Simulation summary

amorphous oxide with a metal composition of In:Ga:Zn = 1:1:2, In atom (bonded to 6 O; to 5 O without the defect; 2.55 Å from the defect) at interstitial H (charge -1; as a hydroxyl; nearest metals Zn at 2.3 Å, Zn at 2.4 Å, In at 2.5 Å, Zn at 2.8 Å and Zn at 3.1 Å)
functional: HSE06 on r2SCAN geometries
remark: such values missed their lab check, which had only other elements; a learned potential made the glass; metals trap two of the electrons, and in HSE06 such forms are almost never as stable as charge +1
¹¹⁵In C_Q: -133 MHz

monoclinic HfO₂, Ruᵢ, global-minimum configuration found for each charge state
functional: HSE06 hybrid DFT
remark: not checked against measurements
hydrostatic strain-induced shift in formation energy for charge state q = 0 at ΔV/V = -1.5%: 206 meV
hydrostatic strain-induced shift in formation energy for charge state q = 0 at ΔV/V = +1.5%: -189 meV
change in defect formation energy at -2% biaxial strain in the (001) plane for charge state 0: 550 meV
change in defect formation energy at +2% biaxial strain in the (001) plane for charge state 0: -451 meV
change in defect formation energy at -1% strain under uniaxial stress along [100], charge state 0: 181 meV
change in defect formation energy at +1% strain under uniaxial stress along [100], charge state 0: -180 meV

SiMe4 adsorbed on bare W(110), undissociated, 0.88 molecules/nm²
functional: r2SCAN+rVV10
E_def(surface): 0.05 eV
adsorbate distortion energy: 0.07 eV
adsorbate-surface interaction energy E_int at the adsorbed geometry: -0.67 eV
nonlocal dispersion contribution to the adsorption energy: -0.45 eV

methylated amorphous SiO2 (a model of SiOCH), with 2.8 Si-CH3 and 1.4 OH per nm², carrying the product of O-H* + Ru(PhEt)(Et-chd) → O-Ru(PhEt)(Et-chd·H)*, reaction Ru(PhEt)(Et-chd·H)* + H2 → Ru(Et-chd·H)(H2)* + PhEt (with further changes of bonds), 1.45 nm² cell
functional: r2SCAN+rVV10
remark: not checked against measurements; a structure isn't fully relaxed; one patch of a glass that a learned potential made; other bonds change too; the slab may have a lower form
energy of the adsorbed products relative to the separated reactants: -0.14 eV
reaction energy between isolated reactants and isolated products: 0.38 eV
by-product desorption energy: 0.53 eV

gaseous CH2NHMe, name: methylaminomethyl radical
functional: PBE0-D3(BJ)//ωB97X-D3(BJ)
remark: this method's mean absolute error is over its lab check's limit; more diffuse functions might bind the anion more; the ion is at best metastable
adiabatic electron affinity: -0.65 eV

Ti-doped SnO₂ (P42/mnm, 3.12% of Sn sites substituted, 8.6×10²⁰ cm⁻³), neutral dopants arranged periodically, cell fixed to the undoped r2SCAN cell
functional: r2SCAN meta-GGA
remark: not checked against measurements
mean stress-free linear lattice strain: -0.139 %
relative c-axis expansion expected on cell optimization: -0.208 %
strain ⊥ c expected on cell optimisation: -0.104 %
dopant lattice expansion coefficient β = (Δa/a)/N: -1.61 Å3
computed bandgap shift caused solely by the dopants' lattice strain: 0.051 eV

amorphous TiO₂ with 4.1 OH/nm², reaction O-H* + MoO2Cl2 → O-MoO2Cl* + HCl at a full inhibitor layer of butylphosphonic acid (bound by BuPO3H2 + OH* → PC4H10O3* + H2O; 3.4 per nm²), surface cell area 1.46 nm²
functional: r2SCAN+rVV10
remark: not checked against measurements; one patch of a glass that a learned potential made; the separated products may be too high
reaction energy between isolated reactants and isolated products: 1.89 eV

α-Ga₂O₃ [R-3c], at 300 K within the relaxation time approximation
functional: r2SCAN + Boltzmann transport (3- and 4-phonon and isotope scattering)
frequency at which the cumulative κL reaches 10% of its total: 1.0 THz
frequency at which the cumulative κL reaches 50% of its total: 2.6 THz
frequency at which the cumulative κL reaches 90% of its total: 7.2 THz

rhombohedral GaInZnO₄ [R3m], V_O, ordered configuration, O site with Ga_1Zn_3 coordination, +2 charge state
functional: HSE06 hybrid DFT
remark: its small supercell probably lowers the symmetry; a lower structure may have been missed; this charge state may not be the stable one
distance from the vacancy to the nearest Ga atom: 2.27 Å
radial distance r from the vacancy site to each of the 2 nearest Zn atoms: 2.34 Å
3rd shortest vacancy–Zn distance: 2.39 Å
radial distance r from the vacancy site to each of the 3 nearest O atoms: 2.51 Å

amorphous oxide with a metal composition of In:Ga:Zn = 3:1:1, Ga atom (bonded to 4 O; 3.21 Å from the defect) at an O vacancy (charge 0; the missing O was bonded to 2 In and 1 Zn; nearest metals In at 1.3 Å, In at 2.2 Å, Zn at 2.8 Å, Ga at 3.2 Å and In at 3.5 Å)
functional: r2SCAN meta-GGA
remark: such values missed their lab check; a learned potential made the glass; includes a lasting rearrangement of the glass
⁷¹Ga quadrupole coupling C_Q (eQV_zz/h): -15.3 MHz
EFG tensor asymmetry: 0.70

α-Al2O3 [R-3c], Mo on Al's site, charge +3
functional: HSE06 (partly with r2SCAN force constants) + T-matrix
remark: not checked against measurements; the defect's scattering is probably a little low; a weak resonance can come from the cell's size
ν_res for phonon scattering: 4.0 THz

the gas-phase dissociative electron attachment e⁻ + Mo(C6H6) → Mo⁻ + C6H6
functional: CCSD(T)//ωB97X-D3(BJ)
remark: not checked against measurements; some of this molecule's thresholds have a large triples correction
thermochemical threshold at 0 K: 0.61 eV